First-principles data

DFT-r2SCAN predicts that interstitial H in amorphous In-Hf-Zn-O with an In:Hf:Zn atomic ratio of 3:1:2 (145-atom sample no. 2, Fermi level at the conduction band minimum, against ½H2) (remark: a learned potential made the glass; not checked against measurements; the trap may ionise in a larger cell) has a most-stable-site formation energy (charge -1, OH plus two adjacent trapped electrons) of 0.76 eV.

HISS predicts that H_i in amorphous Ga2O3 (180-atom sample no. 6, Fermi level at the conduction band minimum, against ½H2) (remark: a learned potential made the glass; not checked against measurements; includes a lasting rearrangement of the glass) has a most-stable-site formation energy (charge -1, OH plus two adjacent trapped electrons) of -0.57 eV.

HSE06 (relaxed in HSE06) predicts that V_O in amorphous In-Ga-Zn-O (In:Ga:Zn = 2:3:1 at. ratio) (174-atom sample no. 2, Fermi level at the conduction band minimum, against ½O2) (remark: a learned potential made the glass; not checked against measurements; corrected for the glass's own relaxation) has a site-minimum formation energy, charge +2 of 1.82 eV.